tin at the Σ3 (111) coherent twin boundary with a [1-10] tilt axis in fcc iridium, substituting for Ir, 3.12 solute atoms per nm²; r2SCAN; nearest-neighbor Sn-Ir distance (shortest) 2.73 Å; QTAIM (Bader) atomic charge of the Sn solute 1.17 e; increase in normal expansion over the pure, solute-free grain boundary 0.09 Å